Simulation summary

Task: estimate the PBEsol result for the Σ19 (331)[1-10] symmetric tilt grain boundary in fcc Ir (loaded normal to the GB at 0 K, lateral dimensions fixed, 28-site bicrystal, minimum width 2.7 Å, GB spacing 13 Å, 450 eV cutoff, strain relative to the clean bicrystal length, tension positive) (remark: not fully relaxed).
Answer: normal stress at 16.5% strain 24.3 GPa and normal stress at 18% strain 25.2 GPa

Q: What does optB86b-vdW on r2SCAN geometries give for vacancy-mediated migration of vanadium in NbB₂ (space group P6/mmm) (Nb-site substitutional–vacancy pair, vacancy also on the Nb site) (remark: not checked against measurements)?
A: The vacancy–solute binding energy, positive for attraction is -0.03 eV.

Task: estimate the r2SCAN result for an O atom (bonded to 4 In; 3.25 Å from the defect) at interstitial H (charge -1; as a hydroxyl; nearest metals In at 2.7 Å, In at 2.8 Å, In at 2.8 Å, In at 3.0 Å and In at 3.0 Å) in a-InGaZnO (In:Ga:Zn = 10:1:1) (remark: not checked against measurements; a learned potential made the glass; metals trap two of the electrons, and in HSE06 such forms are almost never as stable as charge +1; includes a lasting rearrangement of the glass; without the cell's charged background, about 0.2 eV higher per unit of positive charge; with the core hole its sign may differ).
Answer: O 1s BE shift (initial state only) vs. mean O BE of the defect-free film 0.33 eV and defect-induced initial-state shift in the O 1s binding energy of the same atom 0.01 eV

Task: estimate the r2SCAN+rVV10 result for monoclinic (P21/c) Hf0.75Zr0.25O2 with Al on 6.25% of the cation sites and compensating vacancies on 1.56% of the O sites (stress-free, one quasi-random Hf23Zr7Al2O63 cell) (remark: not checked against measurements).
Answer: relative energy (polar Pca2_1 phase = 0) -38.8 meV per formula unit

Task: estimate the optB88-vdW//rev-vdW-DF2 result for the elementary step SiH₃Cl* → SiH₃* + Cl* on CoSi(100) (Co/Si termination, PF₃ precoverage 4.3 nm⁻²) (in-plane cell area 1.17 nm²) (remark: not checked against measurements; it may split as it lands).
Answer: reaction energy for separately adsorbed reactants and products -0.08 eV

Q: What does HSE06 ΔSCF on r2SCAN+rVV10 geometries give for an O atom (in a molecule with no bond to the surface; bonded to C and Si; one of 3 alike) of intact adsorbed Si(nPr)(OMe)3 on silylated SiO₂ (α-cristobalite, (101) face) with 2.4 –OSi(CH₃)₃ and 2.4 residual OH per nm² (adsorbate coverage of 0.61 per nm²) (remark: its lab check passed, but had no case like this; one of several forms of this termination)?
A: The O 1s binding energy (referenced to the vacuum level of the adsorbate-free surface, calibrated to one measured line) is 537.34 eV and the O 1s BE shift from the substrate signal is 0.11 eV.

Task: estimate the B3LYP-D4/C-PCM result for the second intermediate in the aqueous cleavage of the Ga-O bond of Ga(OH)2(H2O)-OSi(OH)3 (a cluster model of a silicate of Ga) by HF with H3O⁺ (3 further explicit waters, etchant at 1 mol/L, its parts already together, a path on which the metal first binds the new group; at this point: with the bond whole and a new group other than water on the metal).
Answer: angle between the newly formed bond and the leaving-group bond 90 degrees

Q: What does r2SCAN give for a regular Si-O bond near the interface of SiO2 on the polar faces of Al0.25Ga0.75N (1.4 Å into the amorphous SiO2 from interface 2, the N face, (000-1), of Al0.25Ga0.75N against SiO2, total charge 0, reaction: Si-O + H2 → Si-H + H-O) (remark: one path at one site in one model; the bonds that change differ from those named; the reactants have a lower arrangement; the products have a lower arrangement; not checked against measurements)?
A: The ΔE_rxn is 1.79 eV.

Q: What does LAK on r2SCAN geometries give for an O atom (bonded to 1 In, 1 Ga and 1 Zn; 3.35 Å from the defect) at an O vacancy holding two H (charge 0; as two H on metals; the missing O was bonded to 1 In, 1 Ga and 2 Zn; nearest metals Zn at 1.9 Å, Zn at 2.0 Å, In at 2.2 Å, Ga at 2.3 Å and Ga at 3.6 Å) in a-InGaZnO (In:Ga:Zn = 1:4:1) (remark: such values missed their lab check; a learned potential made the glass; includes a lasting rearrangement of the glass)?
A: The oxygen-17 quadrupolar coupling C_Q is 5.39 MHz.

Q: What does r2SCAN give for an O atom (bonded to 4 Zn; 3.48 Å from the defect) at an O vacancy (charge +2; the missing O was bonded to 1 Ga and 3 Zn; nearest metals Zn at 2.0 Å, Zn at 2.5 Å, Zn at 2.8 Å, Zn at 2.8 Å and Ga at 3.0 Å) in amorphous In-Ga-Zn oxide (In:Ga:Zn = 1:3:6) (remark: not checked against measurements; a learned potential made the glass; includes a lasting rearrangement of the glass; without the cell's charged background, about 0.2 eV higher per unit of positive charge; with the core hole its sign may differ)?
A: The O 1s BE shift (initial state only) vs. mean O BE of the defect-free film is 0.19 eV and the defect-induced initial-state shift in the O 1s binding energy of the same atom is 0.17 eV.

Task: estimate the optB88-vdW on rev-vdW-DF2 geometries result for an ordered monolayer of the phosphonic acid C4H11O3P (R-PO(OH)2 → RPO3H* + H*, R = butyl, H* on a surface anion) on clean (001) surface of monoclinic ZrO₂ (coverage 2.48 molecules nm⁻², 2 per surface cell) (remark: this kind of calculation missed its lab check; such changes were mostly too negative; the surface may rebuild to a lower form; protons moved, so the layer isn't quite the equation's product; includes a rearrangement of the surface).
Answer: work function shift relative to the uncoated surface, from the vacuum potential step in the absence of band bending -1.74 eV

Q: What does DD-r2SCAN give for S on C's site next to a vacancy of Si in 4H-SiC (space group P63mc) (in its lowest form at each charge) (remark: the spin is unsure; not checked against measurements)?
A: The charge-state +1 relaxation volume, Fermi level pinned to the valence band edge is 8.3 Å³, the relaxation volume for q = +1, EF at the CBM is 8.8 Å³, the rate of change of the formation energy with equibiaxial tensile strain in (001), charge +1, Fermi level at the top of the valence band is -234 meV/%, the rate of change of the formation energy with uniaxial-stress tensile strain along [100], q = +1, Fermi energy at the valence band edge, lowest value over orientations is -120 meV/% and the max. dE_f/dε over orientations (uniaxial stress ∥ [100], tensile ε > 0, q = +1, EF = E_VBM) is -80 meV/%.

Task: estimate the LAK on r2SCAN geometries result for an O atom (bonded to 1 In, 1 Ga and 2 Zn; 2.72 Å from the defect) at an O vacancy holding one H (charge -1; as H on metal; the missing O was bonded to 1 Ga and 2 Zn; nearest metals Ga at 1.6 Å, Zn at 1.7 Å, Zn at 2.3 Å, Zn at 3.1 Å and Zn at 3.2 Å) in amorphous In-Ga-Zn oxide (In:Ga:Zn = 1:1:4) (remark: such values missed their lab check; a learned potential made the glass; metals trap two of the electrons, and in HSE06 such forms are almost never as stable as charge +1).
Answer: oxygen-17 quadrupolar coupling C_Q 2.11 MHz

Task: estimate the G0W0@ωB97X-D3(BJ)//ωB97X-D3(BJ) result for gaseous ZrCp2Me2 (name: bis(cyclopentadienyl)dimethylzirconium) (remark: not checked against measurements).
Answer: vertical ionization energy from occupied level 1 (counted from the HOMO, degenerate levels as one) 8.7 eV, vertical ionization energy from occupied level 2 (counted from the HOMO, degenerate levels as one) 9.0 eV, vertical ionization energy from occupied level 3 (counted from the HOMO, degenerate levels as one) 9.1 eV, vertical ionization energy from occupied level 4 (counted from the HOMO, degenerate levels as one) 9.4 eV, vertical ionization energy from occupied level 5 (counted from the HOMO, degenerate levels as one) 12.7 eV and vertical ionization energy from occupied level 6 (counted from the HOMO, degenerate levels as one) 13.0 eV

Q: What does r2SCAN-D4/SMD//B3LYP-D4 with no outer waters give for the aqueous equilibrium [Hg(CH3N5)(OH)(H2O)2]⁺ + CH2N5⁻ ⇌ [Hg(CH2N5)2(H2O)2] + H2O (ligand, in any protonation state: 5-aminotetrazolate) (remark: the same calculation in ωB97M-V/SMD missed its lab check; the method's mean absolute error on like measurements is 10.1 log units)?
A: The log10 of the stability constant at 25 °C is 9.6.

Task: estimate the ωB97M-V/C-PCM//B3LYP-D4 result for the wet chemical oxidation of the In-As bond in InAs (cluster model In(OH)₂(H₂O)-AsH₂) by aqueous H₂O₂ (no additional explicit water molecules, 1 M etchant, stepwise oxidation) (remark: this method missed its lab check; in ωB97M-V/SMD it lies below a neighboring minimum, so is no barrier from that side; includes the metal's uptake of water; the metal may hold too few waters).
Answer: ΔG(separated reactants → TS2) at 25 °C with 2 H transfers in TS2 -202.7 kJ/mol